- Zr2Co3Ge2 in R3m: r2SCAN meta-GGA states at the Fermi level 0.59 per eV per atom
- ZnAs2 in P21/c: r2SCAN meta-GGA mean Bader basin volume (Zn) 16.6 Å³, mean Bader basin volume (As) 26.6 Å³
- AuSi2As4 in I-42m, tetragonal: r2SCAN meta-GGA wavelength (dip in reflectance) 440 nm, reflectance (dip in reflectance) 36 %
- rubidium bismuth double molybdate in P21/c, monoclinic: r2SCAN meta-GGA electrons per atom (filled shells, Mo 4d) 3.4, band centre from the valence band top (filled shells, Mo 4d) -3.99 eV, electrons per atom (filled shells, O 2p) 4.8, band centre from the valence band top (filled shells, O 2p) -2.37 eV
- Al7AuBa2 in P-4m2, tetragonal: r2SCAN meta-GGA unscreened plasma energy of free electrons 3.78 eV, least unscreened plasma energy over polarisations 2.36 eV, lowest plasmon 11.78 eV, sunlight absorbed by an opaque piece 40 %, daylight through a 10 nm film 17 %, width of hyperbolic range 0.00 eV
- GaKCs2I4 in P2/m, monoclinic: r2SCAN+rVV10 formation energy -1.35 eV/atom
- Mg3MnO4 in Pmmm: r2SCAN+U computed band gap 3.07 eV
- Au2Pt5Hf in I4/mmm, tetragonal: r2SCAN meta-GGA mean Bader basin volume (Hf) 11.2 Å³, mean Bader basin volume (Pt) 17.1 Å³, mean Bader basin volume (Au) 16.7 Å³